DFT results

compound	symmetry	system	expt.	theory	remark	result
PtNi3	R-3m	(10-10) surface, 6.8 Å film	-	BEEF-vdW	-	work function 5.19 eV
orthorhombic Ag2 Ca1 In2	Fmmm	-	-	PBEsol	-	density of states within about 0.4 eV of the Fermi level 0.445 states/eV per atom
CoPt2Al4	R-3m	(0001) surface, 6.8 Å film	-	r²SCAN	-	mean distance to the nearest neighbour 2.508 Å; distance between the film's outermost nuclei 4.964 Å; shortest distance between two atoms 2.482 Å
rhombohedral Mg3 Pt6 Si2 Zn1	R3m	-	-	LDA	-	calculated band gap 0.00 eV
rhombohedral I6 La1 Na1 Tl2	R3	-	-	r²SCAN	-	lattice constant a 8.543 Å; lattice constant c 21.73 Å
orthorhombic Mo1 Se1 Te3 W1	Pmm2	neutral missing W atom (next to 2 Se and 4 Te), 24-atom cell, from the pure elements	-	PET-MAD-S 1.6 (machine-learned potential)	doubtful: it includes the strain energy of another functional's geometry	defect formation energy 2.67 eV
TaWMo3N5	P3m1	-	-	SCAN+rVV10	-	density of states within about 0.4 eV of the Fermi level 0.467 states/eV per atom
tetragonal Mo1 Pt4 W1(110)	P4/mmm	7.8 Å film	-	PBEsol	-	calculated band gap 0.00 eV
tetragonal Al1 Au1(110)	I4/mcm	12.3 Å film	bulk Al1 Au1 (monoclinic B31, P21/m): band gap = 0 eV (metallic, no gap)	HSE03+SOC	-	calculated band gap 0.00 eV
BaMg2As2	I4/mmm	(100) surface, 4.3 Å film	-	HSE06	-	mean distance to the nearest neighbour 2.696 Å; distance between the film's outermost nuclei 3.705 Å; shortest distance between two atoms 2.565 Å
CoPtF6	P-31c	neutral Pt vacancy, 48-atom cell, from the pure elements	-	r²SCAN	-	defect formation energy 3.12 eV
Al1 Mg1 Zr1	-	thin film exposing the (101̄0) face, about 14 Å thick (on the ordered crystal's own axes), with Si for the outermost Al	-	PBEsol	-	work function 3.88 eV